Calculated properties

## CsAuSe3 (space group C2/c), +2.4% shear strain between [001] and [010]
HSE06 hybrid DFT results
computed band gap: 1.5 eV

## B₄P₂AsSb (space group P3m1, #156)
PET-OMat-S (machine-learned potential) results
remark: without LO-TO splitting
top optical phonon: 740 cm-1